Crystal & Space group & Case & Theory & Remark & Result \\
\hline
Sr2Pd4As3 & I-4m2 & -0.5% biaxial strain in the (001) plane & r2SCAN meta-GGA & - & D(E) averaged from about 0.2 eV below to about 0.2 eV above E$_F$ 0.422 states/eV per atom; total energy per atom referenced to zero strain 0.548 meV/atom; direction-averaged in-plane stress σ$_{ip}$ (positive for tension) -0.662 GPa \\
hexagonal U$_3$RuRh$_2$Sn$_3$ & P-6, no. 174 & (0001) plane strained biaxially by +1.5% & BEEF-vdW & - & D(E) averaged from about 0.2 eV below to about 0.2 eV above E$_F$ 1.445 states/eV per atom; degree of spin polarisation around E$_F$ 69.83 %; maximum spin magnetic moment on a single atom 2.148 μ_B; total energy per atom referenced to zero strain 3.643 meV/atom; direction-averaged in-plane stress σ$_{ip}$ (positive for tension) 2.020 GPa \\
HfTiVSe6 & Cm & -1.5% uniaxial strain along [010] & r2SCAN+D3(BJ) & - & D(E) averaged from about 0.2 eV below to about 0.2 eV above E$_F$ 0.396 states/eV per atom; degree of spin polarisation around E$_F$ 64.22 %; maximum spin magnetic moment on a single atom 1.468 μ_B; total energy per atom referenced to zero strain 1.725 meV/atom; σ$_{uniaxial}$ (tensile > 0) -1.525 GPa \\
hexagonal ordered Hf$_{0.5}$Zr$_{0.5}$N & P-6m2, no. 187 & starting from the P3m1 structure & optB88-vdW & - & D(E) averaged from about 0.2 eV below to about 0.2 eV above E$_F$ 0.270 states/eV per atom \\
hexagonal MnWN$_2$ & P6$_3$/mmc, no. 194 & - & PBEsol+SOC & - & D(E) averaged from about 0.2 eV below to about 0.2 eV above E$_F$ 0.407 states/eV per atom; maximum spin magnetic moment on a single atom 2.366 μ_B; magnitude of the largest atomic orbital magnetic moment 0.028 μ_B \\
tetragonal CoCuAuNi$_2$ & P4mm, no. 99 & - & r2SCAN meta-GGA & - & D(E) averaged from about 0.2 eV below to about 0.2 eV above E$_F$ 0.851 states/eV per atom; degree of spin polarisation around E$_F$ -62.76 %; maximum spin magnetic moment on a single atom 2.075 μ_B \\
tetragonal YIr$_2$GeP & I4mm, no. 107 & - & OFR2 & - & D(E) averaged from about 0.2 eV below to about 0.2 eV above E$_F$ 0.361 states/eV per atom \\
IrNi3Cu4 & Cmm2 & - & BEEF-vdW & - & D(E) averaged from about 0.2 eV below to about 0.2 eV above E$_F$ 1.143 states/eV per atom; degree of spin polarisation around E$_F$ -44.47 %; maximum spin magnetic moment on a single atom 0.393 μ_B \\
La2Au3Al4Ge & P-4m2 & -1% uniaxial strain along [100] & HSE12+SOC & - & D(E) averaged from about 0.2 eV below to about 0.2 eV above E$_F$ 0.288 states/eV per atom \\
orthorhombic CuAl & Cmcm, no. 63 & - & r2SCAN meta-GGA & - & D(E) averaged from about 0.2 eV below to about 0.2 eV above E$_F$ 0.249 states/eV per atom; Fermi-surface average of v$_F$ 10.75 10⁵ m/s \\
trigonal NbWMoS$_6$ & P3m1, no. 156 & [11-20] axis strained uniaxially by -3% & r2SCAN meta-GGA & - & D(E) averaged from about 0.2 eV below to about 0.2 eV above E$_F$ 0.281 states/eV per atom \\
TiMo2TaSi4 & Pmm2 & -1.2% biaxial strain in the (100) plane & HSE06 hybrid DFT & doubtful & D(E) averaged from about 0.2 eV below to about 0.2 eV above E$_F$ 0.268 states/eV per atom \\
tetragonal Re$_2$Co$_2$Pd$_2$GaAl & P-4m2, no. 115 & - & AM05 & - & D(E) averaged from about 0.2 eV below to about 0.2 eV above E$_F$ 0.981 states/eV per atom; degree of spin polarisation around E$_F$ 9.32 %; maximum spin magnetic moment on a single atom 0.886 μ_B \\
tetragonal UCoGa$_5$ & P4/mmm, no. 123 & (001) plane strained biaxially by +1% & r2SCAN+rVV10+SOC & - & D(E) averaged from about 0.2 eV below to about 0.2 eV above E$_F$ 0.641 states/eV per atom; total energy per atom referenced to zero strain 2.347 meV/atom; direction-averaged in-plane stress σ$_{ip}$ (positive for tension) 2.205 GPa \\
Pt3SSe3Te2 & Cm & +1% biaxial strain in the (001) plane & GGA-PBEsol & - & D(E) averaged from about 0.2 eV below to about 0.2 eV above E$_F$ 0.323 states/eV per atom; total energy per atom referenced to zero strain 2.341 meV/atom; direction-averaged in-plane stress σ$_{ip}$ (positive for tension) 1.784 GPa \\
orthorhombic Zr$_6$AlCrO$_2$ & Amm2, no. 38 & under 2 GPa pressure & r2SCAN meta-GGA & - & D(E) averaged from about 0.2 eV below to about 0.2 eV above E$_F$ 0.683 states/eV per atom \\
tetragonal CrNi$_6$Sb & P4/mmm, no. 123 & [110] axis strained uniaxially by -1.6% & GGA-PBEsol & - & D(E) averaged from about 0.2 eV below to about 0.2 eV above E$_F$ 0.989 states/eV per atom; degree of spin polarisation around E$_F$ 50.38 %; maximum spin magnetic moment on a single atom 1.919 μ_B; total energy per atom referenced to zero strain 2.403 meV/atom; σ$_{uniaxial}$ (tensile > 0) -4.366 GPa \\
cubic Y$_3$GaO & Pm-3m, no. 221 & - & HSE06 hybrid DFT & - & D(E) averaged from about 0.2 eV below to about 0.2 eV above E$_F$ 0.431 states/eV per atom \\
monoclinic Zr$_3$Nb$_2$C$_4$ & C2/m, no. 12 & - & GGA-PBEsol & - & D(E) averaged from about 0.2 eV below to about 0.2 eV above E$_F$ 0.297 states/eV per atom \\
YSi2 & P6/mmm & - & SOGGA & - & D(E) averaged from about 0.2 eV below to about 0.2 eV above E$_F$ 0.576 states/eV per atom; Fermi-surface average of v$_F$ 6.977 10⁵ m/s \\
HfTaAl & P63/mmc & - & GGA-PBEsol & - & D(E) averaged from about 0.2 eV below to about 0.2 eV above E$_F$ 0.386 states/eV per atom; Hill-averaged shear modulus G$_H$ 78.38 GPa; Young's modulus (Voigt–Reuss–Hill average) 200.9 GPa; elastic constant C$_{11}$ 269.0 GPa; elastic constant C$_{12}$ 125.8 GPa; elastic constant C$_{13}$ 60.19 GPa \\
α-MoB & - & - & r2SCAN+D3(BJ) & - & D(E) averaged from about 0.2 eV below to about 0.2 eV above E$_F$ 0.307 states/eV per atom \\
TiZr2SSe5 & P3m1 & on the lattice of TiPt2SSe5 & SCAN+rVV10 & - & D(E) averaged from about 0.2 eV below to about 0.2 eV above E$_F$ 0.147 states/eV per atom \\
orthorhombic Sc$_2$CoRh$_3$Sn$_2$ & Fmmm, no. 69 & - & GGA-PBEsol & - & D(E) averaged from about 0.2 eV below to about 0.2 eV above E$_F$ 0.623 states/eV per atom \\
alpha-Cr & - & - & BLYP & - & D(E) averaged from about 0.2 eV below to about 0.2 eV above E$_F$ 0.745 states/eV per atom; Fermi-surface average of v$_F$ 5.121 10⁵ m/s \\
C40 VSi$_2$ & P6$_2$22, no. 180 & [0001] axis strained uniaxially by +1% & DFT-LDA & - & D(E) averaged from about 0.2 eV below to about 0.2 eV above E$_F$ 0.603 states/eV per atom \\
rhombohedral Ti$_3$Co$_4$Pt & R-3m, no. 166 & - & HSE06 hybrid DFT & - & D(E) averaged from about 0.2 eV below to about 0.2 eV above E$_F$ 0.448 states/eV per atom; Hill-averaged shear modulus G$_H$ 81.00 GPa; Young's modulus (Voigt–Reuss–Hill average) 216.8 GPa; elastic constant C$_{11}$ 367.1 GPa; elastic constant C$_{12}$ 175.8 GPa; elastic constant C$_{13}$ 142.0 GPa \\
CrSi & P213 & -4.5% uniaxial strain along [110] & LAK & - & D(E) averaged from about 0.2 eV below to about 0.2 eV above E$_F$ 0.926 states/eV per atom \\
Hf2Ga3 & Cmcm & -0.75% uniaxial strain along [010] & r2SCAN meta-GGA & - & D(E) averaged from about 0.2 eV below to about 0.2 eV above E$_F$ 0.346 states/eV per atom \\
orthorhombic MoCu$_2$B$_4$ & Immm, no. 71 & [010] axis strained uniaxially by +2.25% & rMS-RPBEl & - & D(E) averaged from about 0.2 eV below to about 0.2 eV above E$_F$ 0.552 states/eV per atom \\
In2NAs & R3m & - & vdW-DF-cx & - & D(E) averaged from about 0.2 eV below to about 0.2 eV above E$_F$ 0.199 states/eV per atom \\
monoclinic GeBiS & C2/m, no. 12 & - & HSE06 hybrid DFT & - & D(E) averaged from about 0.2 eV below to about 0.2 eV above E$_F$ 0.085 states/eV per atom \\